First-principles data

- gas-phase reaction Pd(hfac)2 + HF → PdF(hfac) + Hhfac, hfac: hexafluoroacetylacetonato: r²SCAN-D4//PBE0-D3(BJ) (remark: not checked against measurements; the saddle lies below the separated products; the barrier from the reactants' complex may be much higher) activation enthalpy at 298 K (one step, from separated reactants) 61.7 kJ/mol
- gas-phase reaction BiH2(NiPr2) → BiH3 + iPrN=CMe2: ωB97M(2)//PBE0-D3(BJ) (remark: not checked against measurements) activation enthalpy at 298 K (one step) 237.2 kJ/mol
- gas-phase reaction RhF3 + H2 → RhHF2 + HF: PBE0-D3(BJ) (remark: not checked against measurements; oxidative addition wasn't searched) activation enthalpy at 298 K (one step, from separated reactants) 16.7 kJ/mol, activation entropy at 298 K and 1 bar (one step, from separated reactants) -119 J/(mol K)
- the gas-phase protolysis ZrCl4 + HI → ZrCl3I + HCl: CCSD(T)//ωB97X-D3(BJ) (remark: the same calculation in ωB97M-V missed its lab check on activation energies; its basis overbinds saddles with such heavy atoms, so the barrier is probably too low) activation enthalpy at 298 K (from separated reactants, singlet path) 31.9 kJ/mol
- the gas-phase silylation CuCl + SiH4 → Cu(SiH3) + HCl: CCSD(T)//ωB97X-D3(BJ) (remark: not checked against measurements; its basis overbinds saddles with such heavy atoms, so the barrier is probably too low) activation enthalpy at 298 K (from separated reactants, singlet path) 81.7 kJ/mol
- gas-phase reaction B(NiPr2)3 → BH(NiPr2)2 + iPrN=CMe2: PBE0-D3(BJ) (remark: not checked against measurements) activation enthalpy at 298 K (one step) 249.7 kJ/mol, activation entropy at 298 K and 1 bar (one step) 7 J/(mol K)
- gas-phase reaction Ta(O)Et3 → Ta(O)HEt2 + C2H4: ωB97M(2)//ωB97M-V (remark: not checked against measurements; the saddle lies below the separated products) activation enthalpy at 298 K (one step) 113.0 kJ/mol
- the gas-phase reaction GeCl3(OiPr) → GeCl3(OH) + propene: CCSD(T)//PBE0-D3(BJ) (remark: not checked against measurements) activation enthalpy at 298 K (one step) 231.1 kJ/mol
- gas-phase reaction Al(N(CH3)2)F2 → AlHF2 + CH3NCH2: ωB97M-V//PBE0-D3(BJ) (remark: this method missed its lab check on main-group barriers; the saddle lies below the separated products) activation enthalpy at 298 K (one step) 163.9 kJ/mol
- the gas-phase reaction Zr(nPr)(OMe)3 → ZrH(OMe)3 + propene: ωB97M-V//PBE0-D3(BJ) (remark: not checked against measurements) activation enthalpy at 298 K (one step) 125.7 kJ/mol, Gibbs energy of activation at 298 K and 1 bar (one step) 129 kJ/mol, Gibbs energy of activation at 500 K and 1 bar (one step) 131 kJ/mol, Gibbs energy of activation at 700 K and 1 bar (one step) 132 kJ/mol
- gas-phase reaction SiBr4 + NH3 → SiBr3(NH2) + HBr: r²SCAN-D4//PBE0-D3(BJ) (remark: not checked against measurements; the barrier from the reactants' complex may be much higher) activation enthalpy at 298 K (one step, from separated reactants) 51.4 kJ/mol
- homogeneous gas reaction in which BBr3 and SiH3N(CH3)2 swap ligands to yield BBr2N(CH3)2 and SiH3Br: r²SCAN-D4//ωB97X-D3(BJ) (remark: not checked against measurements) activation enthalpy at 298 K (from separated reactants, singlet path) -30.7 kJ/mol
- the gas-phase reaction Ta(OEt)5 → Ta(OH)(OEt)4 + C2H4: CCSD(T)//PBE0-D3(BJ) (remark: not checked against measurements) activation enthalpy at 298 K (one step) 259.7 kJ/mol
- the gas-phase reaction Mo(OiPr)5 → MoH(OiPr)4 + Me2CO: PBE0-D3(BJ) (remark: not checked against measurements; the saddle lies below the separated products) activation enthalpy at 298 K (one step) 157.6 kJ/mol, activation entropy at 298 K and 1 bar (one step) -12 J/(mol K)
- the gas-phase reaction Ru(C2H5)Cp(CO)2 + cyclo[OSiH2OSiH2OSiH2OSiH2] → Ru(OSiH2OSiH2OSiH2OSiH2CH2CH3)Cp(CO)2, second reactant: a molecular model of a siloxane ring of four Si; surface modeled: silica: PBE0-D3(BJ)//ωB97X-D3(BJ) (remark: not checked against measurements; part of the path wasn't followed, so the barrier may be higher) activation enthalpy at 298 K (from separated reactants, singlet path) 237.5 kJ/mol
- the gas-phase reaction HF + SiH(NH2)3 → H2 + SiF(NH2)3, second reactant: a molecular model of a hydride on nitride; surface modeled: silicon nitride: r²SCAN-D4//ωB97X-D3(BJ) (remark: not checked against measurements) activation enthalpy at 298 K (from separated reactants, singlet path) 56.9 kJ/mol